Simulation summary

MoCl₆ (space group P3̄1m); r²SCAN+D3(BJ); calculated energy band gap 1.13 eV
VNbBr₆ (space group Fm3̄m), external pressure of 3 GPa; vdW-DF; magnetization M 0.25 μ_B/atom
Pd₂SrAsP₃ (space group Imm2), (010) in-plane biaxial strain of +0.8%; LDA; volume 19.8 Å³ per atom
Zr2Mo2CrC5 (space group R3m), +1% uniaxial strain along [0001]; PBEsol+DMFT; max. long-lived d moment (PM state) 1.590 μ_B; largest instantaneous d-shell magnetic moment 2.385 μ_B